Calculated properties

Task: estimate the DFT-LDA result for iron selenide (space group P6_3/mmc) (+0.75% [1-100] uniaxial strain).
Answer: magnetization M 0.80 μB/atom

Task: estimate the r²SCAN+rVV10 result for SnGe2Sb2Se6 (space group R3m).
Answer: ρ_calc 5.713 g cm⁻³, mean distance to the closest neighbouring atom 2.736 Å, lattice parameter a 3.961 Å, c lattice constant 62.97 Å and Se-site bond distance averaged over the first neighbor shell 2.938 Å

Task: estimate the DFT (PBEsol) result for ordered Al0.5Ga0.5As (space group P-4m2) (lattice parameters set to AlGaP2 values) (remark: doubtful).
Answer: effective mass of electrons 0.34 m0

Task: estimate the DFT (PBEsol) result for AlCu (space group R-3m).
Answer: lattice parameter a 2.748 Å, c lattice constant 12.22 Å, ρ_calc 5.643 g cm⁻³ and mean distance to the closest neighbouring atom 2.582 Å
As measured, AlCu (η, C2/m) has a density of 5.31 g/cm³.